When C$_2$NTb$_4$ (space group R-3m) is calculated with DFT-r2SCAN, the modulus of rigidity is 23 GPa and the elastic modulus is 63 GPa.